Calculated properties

With PET-OMAD-S (machine-learned potential), we obtain for In2AlPSb2 [Pm] a bulk modulus of 50 GPa. Calculations on the (110) facet of Zr6N5 [C2/m] (9.3 Å slab) with hybrid DFT (HSE06) (remark: doubtful: it includes the strain energy of another functional's geometry) yield a surface energy of 2.34 J/m2. With r2SCAN+SOC, we obtain for the (100) facet of LaPtGe3 [I4mm] (9.0 Å slab) a calculated band gap of 0.00 eV. With BEEF-vdW, we obtain for the (010) facet of Ca3Ni2Sn4 [C2/m] (6.8 Å slab) a calculated band gap of 0.00 eV. Calculations on MgYCuP2 [P3m1] with hybrid DFT (HSE06) yield an energy of formation of -1.07 eV/atom. Calculations on the (110) facet of Ru2PtCuAl2 [P4/mmm] (8.5 Å slab) with DFT (PBEsol) yield a density of states within about 0.2 eV of the Fermi level of 0.921 states/eV per atom. With DFT (r2SCAN), we obtain for the (001) facet of Pt7Ag4 [C2/m] (13.4 Å slab) a mean distance to the nearest neighbour of 2.704 Å, a distance between the film's outermost nuclei of 12.74 Å and a shortest distance between two atoms of 2.652 Å. Calculations on MoSi3C4 [Cm] with PET-OMat-S (machine-learned potential) yield a volume of 11.1 Å³/atom. With DFT (r2SCAN), we obtain for Sc6BiSb2Se3 [C2/m] a bulk modulus of 75 GPa. Calculations on MgHfNi [P-62m] with DFT (r2SCAN) yield an energy of formation of -0.16 eV/atom. With DFT (PBEsol), we obtain for Sr2NiPt5Ga8 [I4/mmm] (close pair) an interaction energy of the pair (negative for attraction) of 0.192 eV. Calculations on neutral interstitial O (O_i) in Ir4Zn3Si [I4/mmm] (supercell of 32 atoms) with DFT (r2SCAN) yield a largest shift of a host atom of 0.316 Å. With MACE-MPA-0+D3(BJ) (machine-learned potential), we obtain for a neutral O vacancy (site 1 of 3) in Ca2AlNbO6 [P21/c] (40-atom cell, from the pure elements) a defect formation energy of 5.96 eV. Calculations on the (100) facet of YSc2N3 [P4/nmm] (4.9 Å slab) with DFT (r2SCAN) (remark: doubtful: the gap is so narrow that the bands may be crossed or inverted) yield a calculated band gap of 0.05 eV. Calculations on VPt5Ni6 [Immm] with HSE03 yield a density of states within about 0.4 eV of the Fermi level of 0.834 states/eV per atom. With r2SCAN+D3(BJ)-ATM, we obtain for the (10-11) facet of Y3Se2 [R-3c] (8.5 Å slab) a density of states within about 0.2 eV of the Fermi level of 0.802 states/eV per atom.